Calculated properties

1. Y8NiCu2 in C2/m: r2SCAN magnetic moment 0.00 μB/atom
2. V2Te3 in C2/m, No. 12: r2SCAN+rVV10 mean Bader charge (V) 1.00 e, mean Bader charge (Te) -0.67 e